Simulation summary

| compound | space group | system | functional | remark | result |
|---|---|---|---|---|---|
| β-Si3N4(0001) with 6.0 F and 6.0 NH per nm², after adsorbing 5.3 HF per nm² | - | 1.50 nm² cell | r2SCAN+rVV10 | a rebuilt layer, which a real surface needn't reach | vacuum-level shift ΔE_vac from the unmodified surface, with the slab-interior potential as reference -0.56 eV |
| pristine AlN(10-10) | - | O atom (in C12H10Co2O6; bonded to C, and to Al of the surface; O-C 1.28 Å, O-surface Al 1.88 Å; one of 3 alike) of reacted dicobalt hexacarbonyl tert-butylacetylene (rearranged), adsorbate coverage of 0.59 per nm² | r2SCAN ΔSCF on r2SCAN+rVV10 geometries | not checked against measurements; other products may be lower | core-level O 1s binding-energy shift (relative to O bonded to C in gaseous CCTBA) -2.53 eV; initial-state part of the O 1s shift (relative to O bonded to C in gaseous CCTBA) -1.39 eV; final-state (screening) part of the O 1s shift (relative to O bonded to C in gaseous CCTBA) -1.14 eV |
| amorphous In-Ga-Zn oxide (In:Ga:Zn = 1:1:2) | - | Zn atom (bonded to 5 O; 3.50 Å from the defect) at an O vacancy (charge +2; the missing O was bonded to 2 In and 2 Zn; nearest metals Zn at 1.8 Å, In at 2.3 Å, In at 2.3 Å, Zn at 2.8 Å and Ga at 3.3 Å) | LAK on r2SCAN geometries | such values missed their lab check; a learned potential made the glass | ⁶⁷Zn quadrupole coupling constant (C_Q) -25.5 MHz |
| amorphous In-Zn oxide (In:Zn = 1:5) | - | O atom (neighbours Zn at 2.00 Å (which has 4 O), Zn at 2.00 Å (3 O), Zn at 2.14 Å (4 O), In at 2.22 Å (6 O); 3.25 Å from the defect) at an O vacancy (charge 0; the missing O was bonded to 4 Zn; nearest metals Zn at 1.6 Å, Zn at 1.8 Å, Zn at 1.8 Å, Zn at 2.2 Å and Zn at 2.7 Å) | HSE06 ΔSCF on r2SCAN geometries | not checked against measurements; a learned potential made the glass; it may ionize in a larger cell | ΔBE(O 1s) relative to the O mean in the defect-free film -0.28 eV |
| reduced-density amorphous InGaZnO4 (ρ = 4.75 g cm⁻³) | - | In atom (neighbours O at 1.98, 2.03, 2.09 and 2.12 Å; nearest metal In at 3.22 Å; 5.45 Å from the defect) at an O vacancy (charge +1; the missing O was bonded to 2 In and 1 Zn; nearest metals In at 2.1 Å, Zn at 2.4 Å, Zn at 2.8 Å, Zn at 3.7 Å and Ga at 4.0 Å) | HSE06 on r2SCAN geometries | a learned potential made the glass; this form is never the stable one in HSE06 | s-like net spin within the atom's PAW radius 0.001 electrons; l = 1 projected spin population in the atom's PAW augmentation sphere 0.001 electrons; d contribution to the atomic spin moment inside the PAW sphere 0.001 electrons |
| amorphous gallium-zinc oxide (2:1 Ga:Zn) | - | O atom (bonded to 2 Ga and 1 Zn; 3.90 Å from the defect) at an O vacancy holding one H (charge +1; as H on metal; the missing O was bonded to 2 Ga and 1 Zn; nearest metals Ga at 1.9 Å, Zn at 2.0 Å, Ga at 2.5 Å, Ga at 2.5 Å and Zn at 3.5 Å) | DFT-r2SCAN | not checked against measurements; a learned potential made the glass; includes a lasting rearrangement of the glass; without the cell's charged background, about 0.2 eV higher per unit of positive charge; with the core hole its sign may differ | initial-state O 1s binding energy relative to the average for oxygen in the defect-free film 0.18 eV; ΔEB(O 1s, initial state) with respect to the same site in the defect-free cell 0.06 eV |
| alpha-quartz SiO2 | P3221 | Sn on Si's site next to interstitial Li, charge 0, spin 1/2, about C1 symmetry, nucleus: O with 1 Si at 1.60 Å, 1 Li at 1.86 Å and 1 Sn at 2.07 Å, 2.07 Å from the atom with the most spin | PBEsol on HSE06 geometries | - | ¹⁷O Fermi contact term -15.6 MHz; uniaxial hyperfine constant b of the oxygen-17 nucleus (A∥ = a + 2b) -1.70 MHz; CQ(¹⁷O) -4.50 MHz; site spin magnetisation (Voronoi-cell integration) 0.010 electrons |
| an N dangling bond (backed by two Si) with added H near the interface of Si3N4 on the polar faces of Al0.25Ga0.75N | - | 5.3 Å into the amorphous Si3N4 from interface 1, the metal face, (0001), of Al0.25Ga0.75N against Si3N4 | HISS | one site in one model; a lower structure may be missing; not checked against measurements | passivation energy referenced to molecular H2 (negative = exothermic, EF at mid-gap of Al0.25Ga0.75N) -2.16 eV |
| gas-phase ligand-exchange TS for CoCl2 + Si2H6 → CoHCl + SiH3SiH2Cl | - | quartet pathway | ωB97X-D3(BJ) | - | imag. freq. (abs. value) 228 1/cm; length of the shorter additional bond between the reactants (Co-Si) 2.65 Å; Mayer bond order of the shorter additional Co-Si bond between the two reactants 0.28; cobalt–silicon interatomic distance (longer additional reactant–reactant bond) 2.70 Å; Co–Si Mayer bond order (longer extra bond linking the reactants) 0.27; length of the additional Co-H bond between the two reactants 1.86 Å |
| GaAlAs2 (P-4m2) with C on 6.25% of the As sites (1.4×10²¹ cm⁻³) | - | ordered alloy, periodic array of neutral dopants, at the undoped r2SCAN lattice, no spin-orbit coupling | LAK on r2SCAN geometries | not checked against measurements | shift of the valence band maximum on doping, referenced to the host atomic cores 0.098 eV; VBM spectral weight 96 %; proportion of the VBM wavefunction residing on C 3.4 %; conduction-band shift ΔEc relative to the undoped crystal, aligned at the host cores 0.019 eV; spectral weight retained by the conduction band edge 96 %; projection of the CBM state onto C 2.0 % |
| a-SiCN:H (21 at.% H, Si46N32C26H28) | - | reaction Si-N + HCl → Si-Cl + H-N of one molecule with one Si-N bond, at one 1.73 Å bond picked as typical, with the attacked Si bonded to 2 N and 2 C, and the leaving N to 3 Si at angles of 121° and 122° to the bond, with the molecule beside it, before it reacts | r2SCAN+rVV10 | the glass is a bond-switching model | Si–N distance for the scissile bond (attacked to departing atom) 1.73 Å; r(Si_attacked–Cl_molecule) 4.38 Å; interatomic distance between the reacting molecule's Cl and the migrating H 1.28 Å; interatomic distance between the departing N and the migrating H 3.57 Å |
| interstitial hydrogen near the Si3N4/Si(111) heterointerface | - | within amorphous Si3N4, 0.1 Å off interface 2, attached to 1 N in charge state q = +1, to 1 Si in charge state q = -1 | DFT-HSE06 | one site in one model; this method missed its lab check | isotropic 29Si hyperfine parameter at the most spin-polarized atom in charge state 0 -260.2 MHz |